{"compound": "ZrSnS4", "space_group": "P2/m", "system": "sheet, 2 layers", "method": "PBE+D3(BJ)", "cleavage energy [J/m²]": 0.4}
{"compound": "HfZrSe2Te2", "space_group": "P2/m", "system": "sheet, 1 layer", "method": "PBE+D3(BJ)", "cleavage energy [J/m²]": 0.5}
{"compound": "GeBi2Te4", "space_group": "R3m", "system": "sheet, 1 layer", "method": "rev-vdW-DF2", "remark": "doubtful", "cleavage energy [J/m²]": 0.4}
{"compound": "HfZrS4", "space_group": "P21/m", "system": "isolated sheet, layer count 1", "method": "PBE+D3(BJ)", "cleavage energy [J/m²]": 0.4}
{"compound": "HfTiSe4", "space_group": "C2/m", "system": "sheet, 1 layer", "method": "PBE+D3(BJ)", "cleavage energy [J/m²]": 0.5}
{"compound": "ZnTiSb2", "space_group": "R3m", "system": "isolated sheet, N = 4 layers", "method": "PET-OMat-S+D3(BJ) (machine-learned potential)", "cleavage energy [J/m²]": 0.6}
{"compound": "WSeS", "space_group": "C2/m", "system": "isolated sheet, layer count 1", "method": "r2SCAN+D3(BJ)", "cleavage energy [J/m²]": 0.4}
{"compound": "rhombohedral Bi2Se3", "space_group": "R-3m", "system": "isolated sheet, N = 3 layers", "method": "rev-vdW-DF2", "cleavage energy [J/m²]": 0.3}
{"compound": "BiSb3Se4Te2", "space_group": "Pm", "system": "isolated sheet, N = 2 layers", "method": "PBE+D3(BJ)", "cleavage energy [J/m²]": 0.4}
{"compound": "CuInTe2", "space_group": "P-4m2", "system": "sheet, 2 layers", "method": "PET-OMat-S+D3(BJ) (machine-learned potential)", "cleavage energy [J/m²]": 0.5}
{"compound": "Sn2GeSe6", "space_group": "C2/m", "system": "isolated sheet, N = 2 layers", "method": "PET-OMat-S+D3(BJ) (machine-learned potential)", "cleavage energy [J/m²]": 0.4}
{"compound": "Ga2SeS", "space_group": "P3m1", "system": "isolated sheet, N = 4 layers", "method": "MACE-MPA-0+D3(BJ) (machine-learned potential)", "cleavage energy [J/m²]": 0.4}
{"compound": "ZrSeTe", "space_group": "P3m1", "system": "isolated sheet, layer count 1", "method": "PBE+D3(BJ)", "cleavage energy [J/m²]": 0.5}
{"compound": "In6Se5S", "space_group": "Cm", "system": "isolated sheet, layer count 1", "method": "r2SCAN+D3(BJ)", "cleavage energy [J/m²]": 0.3}
{"compound": "GeBiSbTe4", "space_group": "R3m", "system": "isolated sheet, N = 2 layers", "method": "LDA", "remark": "doubtful: it includes the strain energy of another functional's geometry", "cleavage energy [J/m²]": 0.3}
{"compound": "NbSe2", "space_group": "P63/mmc", "system": "sheet, 2 layers", "method": "PBE+D3(BJ)", "cleavage energy [J/m²]": 0.6}
{"compound": "3R-TaS2", "space_group": "R3m", "system": "isolated sheet, N = 3 layers", "method": "optB88-vdW", "cleavage energy [J/m²]": 0.5}
{"compound": "PbSiN2", "space_group": "P3m1", "system": "isolated sheet, layer count 1", "method": "PBE+D3(BJ)", "cleavage energy [J/m²]": 0.5}
{"compound": "beta-HfNI", "system": "isolated sheet, N = 2 layers", "method": "LDA", "cleavage energy [J/m²]": 0.2}
{"compound": "PbSn3O4", "space_group": "Amm2", "system": "isolated sheet, N = 2 layers", "method": "SevenNet-0+D3(BJ) (machine-learned potential)", "cleavage energy [J/m²]": 0.5}
{"compound": "stibnite Sb2S3", "space_group": "Pnma", "system": "sheet, 3 layers", "method": "r2SCAN+D3(BJ)", "cleavage energy [J/m²]": 0.5}
{"compound": "C", "space_group": "R-3m", "system": "isolated sheet, N = 2 layers", "method": "LDA", "cleavage energy [J/m²]": 0.2}
{"compound": "HfSn2Se6", "space_group": "C2/m", "system": "sheet, 2 layers", "method": "MACE-MPA-0+D3(BJ) (machine-learned potential)", "cleavage energy [J/m²]": 0.4}
{"compound": "ScNbS4", "space_group": "P2/m", "system": "sheet, 1 layer", "method": "PBE+D3(BJ)", "cleavage energy [J/m²]": 0.5}
{"compound": "Sn2Ge2SSe3", "space_group": "Pm", "system": "isolated sheet, N = 2 layers", "method": "rev-vdW-DF2", "remark": "doubtful", "cleavage energy [J/m²]": 0.4}
{"compound": "Pb3Si2C3", "space_group": "P3m1", "system": "isolated sheet, layer count 1", "method": "LDA", "remark": "doubtful", "cleavage energy [J/m²]": 0.5}
{"compound": "orthorhombic GeS", "system": "isolated sheet, N = 2 layers", "method": "LDA", "remark": "doubtful", "cleavage energy [J/m²]": 0.5}
{"compound": "HfSSe", "space_group": "P21/m", "system": "isolated sheet, layer count 1", "method": "LDA (VWN)", "remark": "doubtful: it includes the strain energy of another functional's geometry", "cleavage energy [J/m²]": 0.2}
{"compound": "brucite MgH2O2", "space_group": "P-3m1", "system": "isolated sheet, N = 5 layers", "method": "PBE+D3(BJ)", "cleavage energy [J/m²]": 0.6}
{"compound": "Hf2TiSnS8", "space_group": "Cm", "system": "sheet, 1 layer", "method": "PET-MAD-S 1.6+D3(BJ) (machine-learned potential)", "cleavage energy [J/m²]": 0.3}
{"compound": "InGaSSe", "space_group": "R3m", "system": "isolated sheet, N = 3 layers", "method": "r2SCAN+D3(BJ)", "cleavage energy [J/m²]": 0.2}
{"compound": "α-SnO", "system": "isolated sheet, N = 2 layers", "method": "LDA", "cleavage energy [J/m²]": 0.5}